DFT results

[rev-vdW-DF2] dissociation of adsorbed CH3NH2 into CH2NH2* and H* on Al-terminated Al3Ti(110) (remark: this method missed its lab check): activation barrier from the adsorbed reactant = 1.67 eV, energy of the transition state relative to the gas-phase reactant = 0.63 eV
[binary-encounter-Bethe (BEB) theory on Hartree-Fock orbitals with an ωB97M-V threshold] gaseous SnH2Ph, name: dihydrido(phenyl)tin (remark: not checked against measurements): electron-impact ionization rate coefficient (Maxwellian electrons, kT = 2 eV) = 8.9e-16 m³/s, electron-impact ionization rate coefficient (Maxwellian electrons, kT = 3 eV) = 5.5e-15 m³/s, electron-impact ionization rate coefficient (Maxwellian electrons, kT = 5 eV) = 2.9e-14 m³/s, electron-impact ionization rate coefficient (Maxwellian electrons, kT = 10 eV) = 1.3e-13 m³/s
[r2SCAN+rVV10] tBuOH adsorbed on amorphous SiO2 with 4.1 OH per nm², coverage 0.69 per nm², intact (remark: one small patch, and a learned potential made the glass; the surface is metastable, as it has a lower form): deformation energy of the surface = 0.24 eV, deformation energy of the adsorbate = 0.03 eV, interaction energy of the deformed adsorbate and surface = -1.43 eV, nonlocal dispersion term of the adsorption energy = -0.32 eV
[one-shot HSE06 on r2SCAN+rVV10 orbitals and geometries] free-standing (010) slab of monoclinic (P21/c) Hf0.5Zr0.5O2 with 2 cation layers, clean surfaces, Hf and Zr occupying alternate lattice planes (remark: this method missed its lab check; it may have no barrier to the lower form; only metastable; the k-mesh can miss a band edge): ionisation energy (from the bulk band edge, face with the higher vacuum level) = 8.45 eV, ionisation energy (from the bulk band edge, face with the lower vacuum level) = 8.20 eV
[r2SCAN+rVV10//rev-vdW-DF2] the reaction 2 Ru(C6H6)(chd)(g) + 3 SiH4(g) → Ru2Si3(s) + 4 C6H6(g) + 8 H2(g), chd: 1,3-cyclohexadiene (remark: this method missed its lab check, putting depositions too far uphill): electronic reaction energy = -5.45 eV, reaction free energy with each gas at 1 bar (200 °C) = -10.03 eV, reaction free energy with each gas at 1 bar (300 °C) = -10.85 eV, reaction free energy with each gas at 1 bar (400 °C) = -11.69 eV
[r2SCAN+rVV10] polar orthorhombic (Pca21) ZrO2 with Ce on 12.5% of the cation sites, stress-free, one quasi-random Zr28Ce4O64 cell, uniform polarization reversal with oxygen crossing the cation planes, through Pbcm: mean travel of the anions relative to the cations = 0.757 Å, effective charge of an anion over its travel = -2.03 e
[G0W0@r2SCAN + r2SCAN relaxation energies] 3C-SiC (F-43m), H on C's site (remark: not converged with the cell's size; not checked against measurements): transition level above valence band (+1/0) = 2.20 eV
[r2SCAN-D4//ωB97X-D3(BJ)] the gas-phase ligand exchange TaF5 + Al(CH3)2Cl → TaClF4 + Al(CH3)2F (remark: not checked against measurements): reaction enthalpy at 298 K = 8.1 kJ/mol